Calculated properties

| formula | space group | system | method | remark | result |
|---|---|---|---|---|---|
| Sr2Mn2SnO8 | No. 12 | (1 0 0) slab, terminated by Sr over 4 O, from the bulk band edges | r2SCAN+U | - | electron affinity (EA) 0.62 eV |
| MgZn2O3 | No. 9 | (1 0 1) slab, terminated by MgZn2O3 over MgZn2O3, from the bulk band edges | DFT (r2SCAN) | - | valence band maximum below the vacuum level 6.02 eV |
| Li2HfF6 | No. 162 | missing F atom (VF) | DD-RSH-CAM | further charges may be stable | transition level ε(+1/0) measured from the VBM 10.59 eV; transition level ε(+1/0) measured down from the CBM 3.53 eV; transition level ε(0/-1) measured from the VBM 11.84 eV; transition level ε(0/-1) measured down from the CBM 2.28 eV |
| GaCrSe3 | No. 36 | - | r2SCAN+rVV10 | - | layer thickness z_max − z_min from atomic coordinates 7.09 Å; d_interlayer (bulk) 9.63 Å; shortest interatomic distance between layers 3.84 Å |